a (01-15)-oriented YLa2CsTe4 surface (space group R-3m, #166) was studied in r2SCAN+rVV10, where its E_surf equals 0.55 J/m^2.